First-principles data

RPA@r²SCAN predicts that TaAl2 (Fddd, #70) has an energy relative to the P6422 phase of -23.19 meV/atom.

rSCAN predicts that vanadium disilicide (Fm-3m, #225) (remark: doubtful: it includes the strain energy of another functional's geometry) has an energy relative to the P6422 phase of 595.2 meV/atom.